Simulation summary

With GGA-PBEsol, we obtain for Ru5Ge (P2/m) ([010] axis strained uniaxially by +1%) (remark: doubtful: it relaxed to a cell whose proportions differ from the given one's by over 8%) a near-Fermi-level density of states (DOS, window half-width ≈ 0.2 eV) of 1.064 states/eV per atom, a strain energy of 1.058 meV atom⁻¹ and an axial stress under uniaxial loading (tensile positive) of 2.500 GPa. Calculations on Ag4Pd4Ge (I4/mmm) with GGA-PBEsol yield a heat of formation of -0.11 eV per atom.